distrontium copper trioxide (Immm), substitutional Cd impurity at the Sr site, substitution level 1/10 | vdW-DF-C09 (remark: doubtful: it includes the strain energy of another functional's geometry) | substitution energy 4.4 eV
Pt4Cu3Sn (I4/mmm), (100) surface plane, 10.0 Å thick | DFT-r2SCAN | surface energy σ 1.8 J/m2